Crystal & Case & Functional & Remark & Result \\
\hline
hydroxylated alpha-phase Al$_2$O$_3$ (0001) with 15.3 × 10¹⁴ bridging OH groups per cm² & C atom (in C2H6Al; bonded to 3 H and Al; C-Al 1.99 Å) of the adsorbed product of the step O-SiMe3* + Al2Me6 → O-Al2Me5* + SiMe4 (earlier: SiMe3(NMe2) binds at O-H and loses NMe2 as HNMe2), surface coverage 0.73 nm⁻² & HSE06 ΔSCF on r2SCAN+rVV10 geometries & its lab check passed, but had no case like this; the product may have lower forms & C 1s core ionization energy (relative to the vacuum level of the surface with no adsorbate, calibrated using one experimental peak) 287.71 eV \\
amorphous SiO2 with 4.1 OH per nm² & C atom (in C3H9HfNO; bonded to 2 H, N and C) of the adsorbed product of the step (O)2Hf(NEtMe)2* + H2O → (O)2Hf(NEtMe)(OH)* + HNEtMe (earlier: Hf(NEtMe)4 binds at O-H and loses NEtMe as HNEtMe, then the grafted group loses NEtMe as HNEtMe to another O-H), coverage 0.69 per nm² & r2SCAN ΔSCF on r2SCAN+rVV10 geometries & its lab check passed, but had no case like this; one small patch, and a learned potential made the glass; the surface is metastable, as it has a lower form; the product may have lower forms & C 1s core ionization energy (relative to the vacuum level of the surface with no adsorbate, calibrated using one experimental peak) 290.90 eV \\
Ir(111), with a quarter layer of O in fcc hollows (2×2) & C atom (bonded to 3 H and N; C-N 1.46 Å; one of 2 alike) of intact adsorbed SiMe2(NMe2)2, coverage 0.98 per nm² & RPBE ΔSCF on r2SCAN+rVV10 geometries & its lab check passed, but had no case like this & Fermi-referenced C 1s XPS binding energy calibrated to a single measured peak 285.49 eV \\
Mo(110), with half a layer of O in threefold hollows (2×1) & C atom (bonded to H, N and 2 C; one of 2 alike) of intact adsorbed SiH3(NiPr2), coverage 0.89 per nm² & PBEsol ΔSCF on r2SCAN+rVV10 geometries & its lab check passed, but had no case like this; at best metastable, as a reacted form is lower; the hole is probably overscreened in this small cell & Fermi-referenced C 1s XPS binding energy calibrated to a single measured peak 286.08 eV \\
(0001) face of ruthenium with 25% of its hcp hollows filled by oxygen in a 2×2 superstructure & C atom (in C6H5S; bonded to 2 C and S, and to Ru of the surface) of reacted PhSH (split into C6H5S (on O and Ru) and H (on Ru)), surface coverage 0.99 nm⁻² & PBEsol ΔSCF on r2SCAN+rVV10 geometries & its lab check passed, but had no case like this; other products may be lower & Fermi-referenced C 1s XPS binding energy calibrated to a single measured peak 284.39 eV \\
bare RuAl (110) substrate & C atom (bonded to H, N and 2 C; one of 2 alike) of intact adsorbed SiH3(NiPr2), surface coverage 1.00 nm⁻² & r2SCAN ΔSCF on r2SCAN+rVV10 geometries & its lab check passed, but had no case like this; at best metastable, as a reacted form is lower & Fermi-referenced C 1s XPS binding energy calibrated to a single measured peak 285.88 eV \\
clean (100) surface of silicon with p(2×2) ordering of buckled dimers & C atom (in CH3; bonded to 3 H, and to Si of the surface) of reacted Pt(MeCp)Me3 (split into C8H13Pt (on Si) and CH3 (on Si)), surface coverage 0.85 nm⁻² & PBEsol ΔSCF on r2SCAN+rVV10 geometries & its lab check passed, but had no case like this; other products may be lower & C 1s core ionization energy (relative to the vacuum level of the surface with no adsorbate, calibrated using one experimental peak) 289.06 eV \\
OH-terminated m-HfO$_2$($\bar{1}$11) (terminal OH: 2.3 nm⁻², bridging OH: 2.3 nm⁻²) & C atom (bonded to 3 H and Si; one of 3 alike) of intact adsorbed SiMe3(NMe2), surface coverage 0.76 nm⁻² & PBEsol ΔSCF on r2SCAN+rVV10 geometries & its lab check passed, but had no case like this & C 1s core ionization energy (relative to the vacuum level of the surface with no adsorbate, calibrated using one experimental peak) 289.56 eV \\